Simulation summary

| formula | space group | method | work function [eV] |
|---|---|---|---|
| Cu13O7(001) surface | C2/m, no. 12 | r²SCAN+U+rVV10 | 5.65 |